According to HISS, Cl$_5$Cs$_2$Ni(100) (I4mm) (slab thickness = 18.0 Å) has an ionization potential of 7.96 eV.

According to r²SCAN+rVV10, ordered AlP$_{0.5}$As$_{0.25}$Sb$_{0.25}$(11-20) (P3m1) (slab thickness = 6.0 Å) has an ionization potential of 5.43 eV.

At the optB88-vdW level, a 2D form of ordered NiSe$_{0.5}$S$_{1.5}$ (P-3m1) (layer number N = 1) shows an ionization potential of 5.67 eV.

According to HLE16, Hg$_2$MgSSe$_2$(010) (Cmc2$_1$) (slab thickness = 3.6 Å) has an ionization potential of 7.04 eV.

At the DFT (LDA) level, MoO$_6$RbTe(11-20) (P312) (slab thickness = 10.7 Å) shows an ionization potential of 7.29 eV.

At the TASK level, a 2D form of AsCoO$_4$ (C2/m) (layer number N = 1) shows an ionization potential of 7.56 eV.

At the DFT-PBEsol level, the (010) surface of RbKS (Pnma) (9.9 Å film) shows an ionization potential of 3.15 eV.

According to HISS, GeIn$_2$N$_4$Zn(100) (I-42m) (slab thickness = 7.1 Å) has an ionization potential of 6.76 eV.